Cu2InBSe4 (I-4) by GW (G₀W₀@r²SCAN) → calculated energy band gap 1.73 eV
tetragonal ScTiCoRu (P4mm) by r²SCAN + spin-orbit coupling → orbital moment per Sc atom (M ∥ c) -0.006 Bohr magnetons, orbital moment per Ti atom (M ∥ c) -0.008 Bohr magnetons, μ<sub>orb</sub> of Sc (spins ∥ a) -0.007 Bohr magnetons, μ<sub>orb</sub> of Ti (spins ∥ a) -0.010 Bohr magnetons
VCu4Zn5 (P4/mmm) by DFT-r2SCAN → formation energy relative to the convex hull 5 meV atom⁻¹
tetragonal NiPd<sub>5</sub>Se (P4/mmm) by DFT-r2SCAN → EFG tensor eigenvalue V<sub>zz</sub> for Ni 4.27 ×10²¹ V/m², Ni quadrupolar asymmetry parameter η<sub>Q</sub> 0.43, Ni NQCC (absolute value) 16.7 MHz, maximum nickel nuclear quadrupole resonance (NQR) frequency 8.61 MHz, EFG tensor eigenvalue V<sub>zz</sub> for Se -0.84 ×10²¹ V/m², Se quadrupolar asymmetry parameter η<sub>Q</sub> 0.19